Computed values

| crystal | symmetry | case | theory | remark | result |
|---|---|---|---|---|---|
| CaPtSiGe<sub>2</sub> | I4mm, tetragonal | biaxial ε<sub>∥</sub> = +1.2%, (110) plane | r²SCAN | - | length of lattice vector a 4.375 Å; c 10.03 Å; calculated density 7.066 g/cm³; nearest-neighbor distance averaged over all atoms 2.583 Å; shortest Pt–neighbor distance in the first coordination shell 2.335 Å; maximum distance from Pt to its first-shell neighbors 2.516 Å |
| SrCaNI | P6<sub>3</sub>mc, hexagonal | - | LDA | doubtful: it includes the strain energy of another functional's geometry | E<sub>f</sub> -1.48 eV per atom |